| compound | space group | case | functional | remark | result | measured |
|---|---|---|---|---|---|---|
| trigonal Ce2N2Se(11-20) surface | P-3m1, #164 | film thickness 7.8 Å | HSE12 | - | electron affinity 2.43 eV | - |
| orthorhombic SrPtCuAl5(010) surface | Imm2, #44 | film thickness 18.2 Å | r²SCAN+D3(BJ)-ATM+SOC | - | density of states N(E) averaged over approximately E_F ± 0.2 eV 0.289 states/eV per atom | - |
| tetragonal SrMg4(110) surface | I4/m, #87 | film thickness 20.3 Å | HSE | - | density of states N(E) averaged over approximately E_F ± 0.2 eV 0.541 states/eV per atom | - |
| Pt4Cu3 | I4/mmm | (100) surface, 4.1 Å film | HISS | - | density of states N(E) averaged over approximately E_F ± 0.2 eV 0.505 states/eV per atom | - |
| trigonal Ga2Al2NP3(11-20) surface | P3m1, #156 | film thickness 7.3 Å | r²SCAN | doubtful: it includes the strain energy of another functional's geometry | surface formation energy 0.51 J/m2 | - |
| monoclinic ordered In0.375Al0.625N | Cm, #8 | Vac_In^{0} center (site 3 of 3), 48-atom supercell | r²SCAN | - | mean outward NN displacement Δr around the defect 0.016 Å; max. displacement of host atoms 0.122 Å | - |
| rhombohedral RbBrCl2 | R-3m, #166 | Te_Br center, 1/12 substitution | r²SCAN+rVV10 | - | net spin magnetisation per cell 1 μ_B; maximum site-projected spin moment 0.414 μ_B | - |
| hexagonal Ta3CN2 | P-6m2, #187 | S_N center (site 1 of 2), 1/16 substitution | GGA-PBEsol | - | density of states N(E) averaged over approximately E_F ± 0.4 eV 0.343 states/eV per atom | - |
| rhombohedral LaSb5O12 | R-3m, #166 | Sc_La center, 1/4 substitution | HSE | - | calculated largest energy gap near the Fermi level 4.388 eV; calculated HOMO-LUMO energy gap ΔE_HL 4.388 eV | - |
| monoclinic ordered In0.25Al0.75N | P21, #4 | P_N center (site 1 of 4), 1/16 substitution | HSE | - | length of lattice vector a 5.640 Å; b 5.234 Å; cell length c 6.491 Å; average nearest-neighbor distance at the 4-coordinate dopant site 2.256 Å; change in average atomic volume 4.490 % | - |
| rhombohedral ThOI2 | R3m, #160 | - | DFT-LDA | doubtful: it includes the strain energy of another functional's geometry | ΔH_f -2.67 eV atom⁻¹ | ThOI2 (phase not stated): formation enthalpy = -990.35 kJ/mol (298 K) |
| CdPSe2S | - | Sb_Se center in a sheet, 1/12 substitution | WC | - | calculated largest energy gap near the Fermi level 0.989 eV; calculated HOMO-LUMO energy gap ΔE_HL 0.000 eV | - |